DFT results

When Nb₂LuYO₈ in I4̄ is calculated with DFT (r2SCAN) (remark: doubtful: the cell and its end members may not have kept one structure), the energy of mixing ΔE_mix (reference states: YNbO₄ and LuNbO₄, both in space group I41/a) is 0.971 meV per atom.